First-principles data

Q: What does PBEsol give for orthorhombic ZnHg4Se2Te3 (Imm2, orthorhombic)?
A: The bulk modulus is 47 GPa.

Q: What does PBEsol give for tetragonal SrCsP (P4/nmm, tetragonal)?
A: The bulk modulus is 21 GPa.

Task: estimate the rVV10 result for monoclinic Ge2PtS6 (C2/m, monoclinic).
Answer: bulk modulus 44 GPa

Task: estimate the PBEsol result for tetragonal BiZrSc (I4/mmm, tetragonal).
Answer: bulk modulus 82 GPa

Q: What does EAM (force field) give for MoPt5 (Cmmm)?
A: The bulk modulus is 246 GPa.

Task: estimate the PBEsol result for cubic MgSr7Si4 (P-43m, cubic).
Answer: bulk modulus 32 GPa

Task: estimate the SevenNet-0 (machine-learned potential) result for tetragonal PbCdLi2O4 (I-42m, tetragonal) (remark: doubtful: it relaxed to a cell whose proportions differ from the given one's by over 8%).
Answer: bulk modulus 59 GPa

Q: What does PBEsol give for orthorhombic CuTi5 (Cmmm, orthorhombic)?
A: The bulk modulus is 116 GPa.

Task: estimate the MACE-MPA-0 (machine-learned potential) result for CrAu5 (Cmmm).
Answer: bulk modulus 132 GPa

Q: What does r2SCAN+rVV10 give for hexagonal WMoSe2Te2 (P-6m2, hexagonal)?
A: The bulk modulus is 46 GPa.

Task: estimate the PBE0 result for Ca4AsSe2Cl (I4/mmm).
Answer: bulk modulus 44 GPa

Task: estimate the HSE06 result for orthorhombic Ga3BP3Sb (Amm2, orthorhombic).
Answer: bulk modulus 89 GPa